DFT results

- ordered HgS<sub>0.5</sub>Se<sub>0.5</sub> (I-42d), (1 1 0) surface plane, slab thickness = 10.6 Å: PBEsol+D3(BJ) electron affinity 5.0 eV
- Bi<sub>2</sub>SeSCl<sub>2</sub> (Pmc2<sub>1</sub>): r²SCAN+D4 V/N 27 Å^3/atom
- FeTeO<sub>3</sub>F (P2<sub>1</sub>/c): GGA-PBEsol (remark: not the ground state) highest spin magnetic moment among all atomic sites 3.874 μB
- BaAg2SiS2Te2 (C2): r²SCAN-L average electron effective mass 0.52 m₀
- Sc<sub>3</sub>P<sub>2</sub> (Pnma), (0 1 0) surface plane, slab thickness = 7.5 Å: SevenNet-0 (machine-learned potential) surface formation energy 1.3 J/m^2
- BeGeN<sub>2</sub>, (110)-oriented slab, roughly 7 angstroms thick, using the ordered phase's crystallographic axes, outermost beryllium atoms replaced by cadmium: HSE electron affinity 3.1 eV
- Ga<sub>2</sub>In<sub>4</sub>P<sub>3</sub>As<sub>3</sub> (Pm), neutral missing indium atom (site 3 of 4), 24-atom cell, μ<sub>i</sub> = μ<sub>i</sub>(pure element): r²SCAN+rVV10 (remark: doubtful: it includes the strain energy of another functional's geometry) E<sub>f</sub> 3.4 eV
- NiRhTi<sub>2</sub>Sb<sub>2</sub> (R3m): HSE03 density of states N(E) averaged over approximately E<sub>F</sub> ± 0.4 eV 0.554 states/eV per atom
- GaLa<sub>3</sub>O (C2/m): r²SCAN length of lattice vector a 13.79 Å, unit-cell parameter b 4.420 Å, lattice parameter c 9.682 Å
- Be2Mg5ZnS8 (C2): GGA-PBEsol (remark: doubtful: it relaxed to a cell whose proportions differ from the given one's by over 8%) calculated E<sub>g</sub> 3.3 eV
- PdBaGe (P2<sub>1</sub>3), (0 0 1) surface plane, slab thickness = 13.5 Å: HSE (remark: doubtful: it includes the strain energy of another functional's geometry) surface formation energy 0.9 J/m^2
- FeSeS (P21/c), (010) surface, 13.8 Å film: TASK electron affinity 4.0 eV
- Co<sub>3</sub>Hf<sub>2</sub>Sc<sub>2</sub> (R-3m), (0001) surface plane, slab thickness = 14.0 Å: WC (remark: doubtful: it includes the strain energy of another functional's geometry) surface formation energy 1.8 J/m^2
- GaAuZr<sub>4</sub> (P4/mcc), neutral gold self-interstitial, 24-atom cell, μ<sub>i</sub> = μ<sub>i</sub>(pure element): HSE (remark: doubtful: it includes the strain energy of another functional's geometry) E<sub>f</sub> 1.9 eV
- Pt<sub>2</sub>TiSe<sub>3</sub>Te<sub>3</sub> (P3m1), neutral titanium-on-tellurium antisite defect (site 3 of 3), cell size N<sub>atoms</sub> = 36: PBEsol+DMFT largest long-lived d-shell local moment in the paramagnetic state 0.355 μB, largest equal-time local magnetic moment of any d shell 1.487 μB
- MgB<sub>4</sub> (magnesium tetraboride) (Pnma): vdW-DF2 calculated E<sub>g</sub> 0.4 eV